DFT results

MACE-MPA-0 (machine-learned potential) predicts that Ni₃Mg₄ in C2/m (-1.5% (001) biaxial strain) has a volume of 16.2 A^3/atom.